| Compound | Space group | System | Theory | Electron affinity [eV] |
|---|---|---|---|---|
| CoI3 | R-3 | two-dimensional crystal, 1L nanosheet | TM | 4.48 |
| Pb4S2SeTe | R-3m | (10-10) face, 5.0 Å thick film | HSE06 | 3.72 |
| CsThS2F | P21/m | (010) surface, 8.4 Å film | PBEsol | 2.16 |
| Li6UO6 | R-3m | (10-11) surface, 15.5 Å film | PBEsol+SOC | 2.49 |